First-principles data

Crystal & Space group & Functional & Compression modulus [GPa] \\
\hline
Ca6Cu2Sn7 & C2/m, monoclinic & r2SCAN meta-GGA & 48 \\
Sr2LaMg9 & R-3m, rhombohedral & r2SCAN meta-GGA & 32 \\
FeRh4In3 & P4/mmm, tetragonal & r2SCAN meta-GGA & 181 \\
Ti3NbB4 & Amm2, orthorhombic & r2SCAN meta-GGA & 230 \\